Computed values

## bare Mo(110) surface, surface Mo atom (bonded to 10 Mo, and to Mo and Cl of the adsorbate; 0.1 Å above the adsorbate-free surface's top heavy atom; one of 2 alike) beside reacted MoOCl4 (split into ClMoO (on Mo) and 3 × Cl (on Mo)), surface coverage 0.89 nm⁻²
r2SCAN+rVV10 results
remark: other products may be lower
length of the shortest molybdenum–molybdenum bond: 2.72 Å
Mo-Mo bond length (max): 3.21 Å
length of the Mo–Mo bond to the adsorbate: 2.51 Å
Mo–Cl bond length to the adsorbate: 2.66 Å